alpha-Al₂O₃ in R3̄c, No. 167, Al vacancy next to a F-on-O substitution, charge -1, spin 1/2, about C1 symmetry, nucleus: Al with 6 O at 1.82 to 2.01 Å, 1.87 Å from the atom with the most spin / DD-PBE0 on HSE06 geometries (remark: the isotropic part lacks core polarization) / ²⁷Al isotropic hyperfine coupling constant -20.3 MHz / axial hyperfine coupling constant b of ²⁷Al with A∥ = a + 2b 1.34 MHz